{"formula": "Sc2V", "sg": "P-6m2", "case": "(11-20) surface, 7.0 Å film", "xc": "PBE", "remark": "doubtful: it includes the strain energy of another functional's geometry", "surface energy [J/m²]": 1.57}
{"formula": "Ge2HfO8Zr", "sg": "Pm", "xc": "PBE", "remark": "doubtful: it includes the strain energy of another functional's geometry", "energy of mixing from HfGeO4 and ZrGeO4 in the Pmn21 structure [meV/atom]": -0.057}
{"formula": "Ge2Sn(100) slab", "sg": "C2/m", "case": "18.9 Å film, hydrogen-capped", "xc": "PBEsol", "density of states within about 0.2 eV of the Fermi level [states/eV per atom]": 0.020, "surface energy relative to the bulk and H2 molecules [J/m²]": 0.460}
{"formula": "S2ScTl", "sg": "P6_3/mmc", "xc": "HSE06", "calculated smallest direct gap [eV]": 2.707}
{"formula": "defect chalcopyrite ZnGa2Te4", "sg": "I-4", "xc": "rev-vdW-DF2", "calculated widest gap near the Fermi level [eV]": 0.920, "calculated gap between filled and empty levels [eV]": 0.920, "expt.": "band gap 1.35 eV (defect chalcopyrite, 298 K, structure assignment uncertain)"}
{"formula": "wurtzite BP(10-10) slab", "sg": "P6_3mc", "case": "11.1 Å film", "xc": "PBE", "mean distance to the nearest neighbour [Å]": 1.921, "distance between the film's outermost nuclei [Å]": 9.249, "shortest distance between two atoms [Å]": 1.830}
{"formula": "Fe4ScY", "sg": "F-43m", "case": "neutral vacant Fe site, 24-atom cell, from the pure elements", "xc": "MACE-MPA-0 (machine-learned potential)", "formation energy [eV]": 1.84}
{"formula": "ordered Si0.5Ge0.5O2", "sg": "P2_1/c", "xc": "PBE", "calculated band gap [eV]": 1.85}
{"formula": "Al2GaLuO6", "sg": "R3", "case": "Sn incorporated on the Ga sublattice, 1 in 4", "xc": "PBE", "remark": "doubtful", "substitution energy [eV]": 2.54}
{"formula": "Cd3MgO8Pb2", "sg": "R-3m", "xc": "LDA", "formation energy [eV per atom]": -1.46}
{"formula": "BaHf2O6Sr", "sg": "P4/mmm", "xc": "SCAN", "remark": "doubtful", "hole mass (harmonic mean over directions) [m_e]": 1.265}
{"formula": "fluorite-type CoSi2", "xc": "PBE", "density of states within about 0.4 eV of the Fermi level [states/eV per atom]": 0.347}